Calculated properties

compound & system & functional & remark & ΔH(298 K) of reaction [eV] \\
\hline
reaction Pt(MeCp)(CH3)3(g) + 9 H2O(g) → Pt(s) + 9 CO(g) + 17 H2(g) & - & ωB97M-V with measured sublimation enthalpies & this method missed its lab check & 10.36 \\
the reaction Cu(hfac)(cod)(g) + 2 Al(CH3)3(g) → CuAl(s) + Al(hfac)(CH3)2(g) + 1/2 cod(g) + 1/2 cyclo[CHCHCHCHCHCHCHCH](g) + 1/2 C2H4(g) + 3 CH4(g) & cod: 1,5-cyclooctadiene, hfac: hexafluoroacetylacetonate & ωB97M-V with measured sublimation enthalpies and rev-vdW-DF2's formation energy of the solid & this method missed its lab check & -2.49 \\
reaction 2 Ni(dmap)2(g) + SiH3CH3(g) → Ni2Si(s) + 2 Hdmap(g) + 2 CH3N(CH3)CH2C(CH3)O(g) + 3/2 H2(g) + CH3(g) & Hdmap: 1-dimethylamino-2-propanol, dmap: 1-dimethylamino-2-propoxide & ωB97M-V with measured sublimation enthalpies and rev-vdW-DF2's formation energy of the solid & this method missed its lab check & 0.15 \\
reaction Rh(acac)(CO)2(g) + 1/2 CH3OH(g) → Rh(s) + Hacac(g) + 1/2 HCHO(g) + 2 CO(g) & Hacac: acetylacetone (enol), acac: acetylacetonate & ωB97M-V with measured sublimation enthalpies & this method missed its lab check & 0.47 \\